Simulation summary

C$_2$NbTa (space group P4/mmm), (110) surface plane, t$_{film}$ = 4.4 Å
functional: GGA-PBEsol
remark: doubtful: it includes the strain energy of another functional's geometry
surface formation energy: 2.07 J m-2

LaO$_8$Si$_2$Ta (space group I$\bar{4}$m2), (100) surface plane, t$_{film}$ = 6.9 Å
functional: GGA-PBEsol
surface formation energy: 0.53 J m-2

L12 MnPt3 (space group Pm-3m), (111) surface, 4.5 Å film
functional: revPBE
remark: doubtful: it includes the strain energy of another functional's geometry
surface formation energy: 1.38 J m-2

L10 CuNi (space group P4/mmm), (110) surface plane, t$_{film}$ = 3.5 Å
functional: DFT-LDA
remark: doubtful: it includes the strain energy of another functional's geometry
surface formation energy: 2.50 J m-2

Al$_2$In$_3$P$_5$ (space group I$\bar{4}$m2), (100) surface plane, t$_{film}$ = 4.0 Å
functional: GGA-PBEsol
surface formation energy: 0.65 J m-2

rutile-type IrO$_2$, (001) surface plane, t$_{film}$ = 7.9 Å
functional: GGA-PBEsol
surface formation energy: 2.83 J m-2

ScH2Cl (space group P6/mmm), (11-20) surface, 7.1 Å film
functional: PET-OMat-S (machine-learned potential)
surface formation energy: 0.42 J m-2

NiAs-type NiTe (space group P63/mmc), (11-20) surface, 4.0 Å film
functional: GGA-PBEsol
surface formation energy: 0.50 J m-2

Al$_2$Ru (space group I4/mmm), (110) surface plane, t$_{film}$ = 17.7 Å
functional: SCAN
remark: doubtful: it includes the strain energy of another functional's geometry
surface formation energy: 2.05 J m-2

AuNi$_2$Sn (space group Cmcm), (001) surface plane, t$_{film}$ = 6.5 Å
functional: GGA-PBEsol
surface formation energy: 1.27 J m-2

MgO$_2$Zn (space group R$\bar{3}$m), (11$\bar{2}$0) surface plane, t$_{film}$ = 7.5 Å
functional: GGA-PBEsol
surface formation energy: 1.91 J m-2

Au$_2$O$_3$ (space group Fdd2), (010) surface plane, t$_{film}$ = 6.4 Å
functional: SevenNet-0 (machine-learned potential)
surface formation energy: 0.68 J m-2